Computed values

r²SCAN+rVV10 run on triclinic SnPb3Cl4I4 [P1, #1] finished: density = 5.500 g/cm³, mean distance to the nearest neighbour = 2.914 Å, lattice constant a = 6.266 Å, lattice constant b = 8.925 Å, lattice constant c = 9.292 Å, mean distance from Pb to its 7 nearest neighbours = 3.183 Å
DFT-HSE06 run on orthorhombic Li2CdSnTe2Se2 [Fmm2, #42] finished: density = 4.653 g/cm³, mean distance to the nearest neighbour = 2.618 Å, lattice constant a = 8.559 Å, lattice constant b = 8.870 Å, lattice constant c = 12.38 Å, mean distance from Te to its 4 nearest neighbours = 2.762 Å